DFT results

crystal	symmetry	case	functional	result	experiment
monoclinic K2TaNbO6	Pm, no. 6	+3% axial strain in the [001] direction	PET-OMat-S (machine-learned potential)	atomic volume 13.6 Å3/atom	-
omeiite (OsAs2)	Pnnm	+1.5% biaxial strain in the (010) plane	DFT-LDA	computed band-gap energy 0.45 eV	unstrained OsAs2 (Pnnm): optical gap = 0.9 eV (298 K, diffuse reflectance)
anti-CdI2-type dititanium monoxide	-	-	rev-vdW-DF2	computed band-gap energy 0.00 eV	-
orthorhombic NaLiTa2S6	Cmmm, no. 65	-	MACE-MPA-0 (machine-learned potential)	E_form -0.86 eV per atom	-